{"compound": "monoclinic HfTi2SiO8", "space_group": "P2/m", "system": "neutral Si-on-Ti antisite, 48-atom supercell, referenced to the pure elements", "method": "hybrid DFT (HSE06)", "remark": "doubtful: it includes the strain energy of another functional's geometry", "formation enthalpy [eV]": 2.12}
{"compound": "hexagonal Pt13Ag3", "space_group": "P-6m2", "system": "neutral Ag vacancy defect (site 1 of 2), Pt-rich limit, 48-atom supercell", "method": "BLYP", "remark": "doubtful: it includes the strain energy of another functional's geometry", "formation enthalpy [eV]": -0.08}
{"compound": "monoclinic HfZr6N7", "space_group": "C2/m", "system": "neutral N vacancy defect (site 4 of 4), 28-atom supercell, referenced to the pure elements", "method": "DFT (PBEsol)", "formation enthalpy [eV]": 3.41}
{"compound": "tetragonal Ba2RuN2", "space_group": "I4/mmm", "system": "neutral N vacancy defect, 25-atom supercell, referenced to the pure elements", "method": "DFT (r2SCAN)", "formation enthalpy [eV]": 2.62}
{"compound": "orthorhombic Pb5CdS3Se3", "space_group": "Pmm2", "system": "neutral Pb vacancy defect (site 4 of 5), 24-atom supercell, referenced to the pure elements", "method": "DFT (PBEsol)", "formation enthalpy [eV]": 2.19}
{"compound": "trigonal Hf3TaS7Se", "space_group": "P3m1", "system": "neutral Hf vacancy defect (site 3 of 3), 36-atom supercell, referenced to the pure elements", "method": "DFT (r2SCAN)", "remark": "doubtful: it includes the strain energy of another functional's geometry", "formation enthalpy [eV]": 7.60}
{"compound": "ScOsGe", "space_group": "P-62m", "system": "neutral Os-on-Ge antisite (next to 6 Os and 3 Sc), 27-atom cell, from the pure elements", "method": "DFT (r2SCAN)", "formation enthalpy [eV]": 2.77}
{"compound": "monoclinic Ga5As2Sb3", "space_group": "Cm", "system": "neutral As vacancy defect (site 2 of 2), 30-atom supercell, referenced to the pure elements", "method": "r²SCAN+D3(BJ)-ATM", "remark": "doubtful", "formation enthalpy [eV]": 3.34}
{"compound": "tetragonal Ti4NbCN4", "space_group": "I4/mmm", "system": "neutral N vacancy defect (next to 6 Ti), 50-atom supercell, referenced to the pure elements", "method": "hybrid DFT (HSE06)", "remark": "doubtful: it includes the strain energy of another functional's geometry", "formation enthalpy [eV]": 2.49}
{"compound": "cubic Nb3Mo13", "space_group": "Pm-3m", "system": "neutral Nb vacancy defect, Mo-rich limit, 32-atom supercell", "method": "r²SCAN+D3(BJ)", "formation enthalpy [eV]": 3.95}
{"compound": "tetragonal TiCo4Al5", "space_group": "P4/mmm", "system": "neutral Ti vacancy defect, 40-atom supercell, referenced to the pure elements", "method": "SevenNet-l3i5 (machine-learned potential)", "formation enthalpy [eV]": 1.48}
{"compound": "tetragonal Sr2PtH4", "space_group": "I4/mmm", "system": "neutral Pt vacancy defect, 35-atom supercell, referenced to the pure elements", "method": "DFT (LDA)", "remark": "doubtful: it includes the strain energy of another functional's geometry", "formation enthalpy [eV]": 2.01}
{"compound": "orthorhombic MgZn3SeTe3", "space_group": "Pmm2", "system": "neutral Mg interstitial, 32-atom supercell, referenced to the pure elements", "method": "DFT (r2SCAN)", "formation enthalpy [eV]": 1.12}
{"compound": "rhombohedral VSn3S8", "space_group": "R-3m", "system": "neutral Cu at an interstitial site, 24-atom supercell, referenced to the pure elements", "method": "MACE-MPA-0 (machine-learned potential)", "formation enthalpy [eV]": -0.89}
{"compound": "HfGe4SiN8", "space_group": "R3m", "system": "neutral N vacancy (next to 1 Si), 28-atom cell, from the pure elements", "method": "DFT (PBEsol)", "formation enthalpy [eV]": 2.31}
{"compound": "Sc3ZrCo8", "space_group": "R3m", "system": "neutral Sc vacancy (next to 12 Co, 3 Sc and 1 Zr), 36-atom cell, from the pure elements", "method": "hybrid DFT (HSE06)", "remark": "doubtful: it includes the strain energy of another functional's geometry", "formation enthalpy [eV]": -16.04}